Computed values

According to r2SCAN+rVV10, the etch step (*Si)2(*SiBr)SiBr + Cl2(g) → (*Si)2SiBrCl + *SiBrCl (Cl2 breaking the Si-Si dimer bond) on Si(100)-(2×1), with one Br on each dimer atom (1.18 nm² cell) has a Si-Cl bond length of the shorter new bond in the product structure of 2.10 Å and a length of the new Si-Cl bond in the product, longer of two of 2.10 Å.